[r2SCAN+D3(BJ)] Sn2PtS4Se2 (space group Cm, No. 8), 2D sheet, 1 layer: ΔHf = -0.45 eV/atom
[DFT-HSE06] MgAg4Al2 (space group R-3m) (remark: doubtful: it includes the strain energy of another functional's geometry): ΔHf = -0.05 eV/atom
[PET-OMAD-S (machine-learned potential)] Hf5NbIn2 (space group I4/mmm, No. 139): ΔHf = -0.10 eV/atom
[rVV10] Mo2SSe2Te (space group P-6m2, No. 187): ΔHf = -0.54 eV/atom
[DFT (LDA)] Ca2Pd2In (space group C2/c) (remark: doubtful: it includes the strain energy of another functional's geometry): ΔHf = -0.74 eV/atom
[WC] Rb2BaCd2Se4 (space group C2/m, No. 12) (remark: doubtful: it includes the strain energy of another functional's geometry): ΔHf = -1.13 eV/atom
[PET-OMat-S (machine-learned potential)] TaSiTe (space group P4/nmm, No. 129) (remark: doubtful: it includes the strain energy of another functional's geometry): ΔHf = -0.37 eV/atom
[DFT-PBEsol] AgZnHgGaS2Se2 (space group Cm, No. 8): ΔHf = -0.41 eV/atom